Calculated properties

[r2SCAN] monoclinic HfO2, complex of an oxygen vacancy and barium on the hafnium site (remark: the host may rearrange around Ba_Hf–v_O(+2); a lower state of Ba_Hf–v_O(+2) may be missing): metastable (+2/+1) double donor level above the valence band = 0.23 eV
[r2SCAN] baddeleyite (ZrO2), complex of germanium on the zirconium site and carbon on the oxygen site: metastable (+5/+4) transition level above the valence band = -0.21 eV, metastable (+4/+3) transition level above the valence band = 1.94 eV, metastable (+3/+2) triple donor level above the valence band = 1.58 eV, metastable (+2/+1) double donor level above the valence band = 2.73 eV, metastable (+1/0) donor level above the valence band = 2.51 eV, metastable (0/-1) acceptor level above the valence band = 2.51 eV